DFT results

- ordered Zn$_{0.25}$Cd$_{0.5}$Hg$_{0.25}$S$_{0.75}$Se$_{0.25}$ (space group #6): r2SCAN0 energy relative to the composition-weighted average of Cd$_{3}$HgS$_{3}$Se and Zn$_{3}$HgS$_{3}$Se in their Amm2 forms 16.06 meV/atom